Simulation summary

- Al3GaN3P (space group Pm): LDA (remark: doubtful: it includes the strain energy of another functional's geometry) excess enthalpy over a mechanical mixture of Pm Al<sub>4</sub>N<sub>3</sub>P and Pm Ga<sub>4</sub>N<sub>3</sub>P 2.050 meV/atom